Calculated properties

With r²SCAN+rVV10, we obtain for SnGeSbGaTe5 in P3m1 (remark: doubtful: it includes the strain energy of another functional's geometry) an alloy formation enthalpy from the P3m1 parent compounds Ge2SbGaTe5 and Sn2SbGaTe5 of 4.474 meV per atom.